First-principles data

According to HSE06, K3RhH4F10 (P-1) has a calculated band gap of 4.5 eV.
According to r2SCAN+rVV10, KGeAs (P3m1) has a power loss per hot electron to polar optical phonons of 0.154 eV/ps, a Fröhlich phonon emission time of a hot electron of 71.6 fs, a hot-electron effective mass of 0.128 m0, a hot-hole energy loss rate via polar optical phonon emission of 0.298 eV/ps, an inverse POP emission rate of hot holes of 37.0 fs and an effective mass of hot holes of 0.452 m0.
At the HSE06 level, Cd3AsI3 (Pmm2) shows a calculated minimum direct energy gap of 1.87 eV.
According to r2SCAN+rVV10, Tl2BaS2 (R-3m) has a total magnetic moment per atom of 0.0 μB/atom.
At the anisotropic Eliashberg theory in PBEsol level, KAuGeH (P3m1) shows a T_c obtained by solving the anisotropic Eliashberg equations of 1.1 K.
According to an independent-particle absorption spectrum (r2SCAN+rVV10, shifted to HSE06's gap), Li2CaTeI2 (I4/mmm) has a birefringence (λ = 589 nm) of 0.075, a n(589 nm) of 2.23 and a calculated absorption onset relative to the band gap of 0.02 eV.
At the r2SCAN+U level, TlNiO3 (R3) shows a largest atomic magnetic moment of 1.53 μ_B, a spontaneous magnetization of 0.21 T and an E(lowest non-FM order) − E(FM) of 21 meV per magnetic atom.
According to r2SCAN+rVV10, CaTe2Br (P-3m1) has a total magnetic moment per atom of 0.0 μB/atom.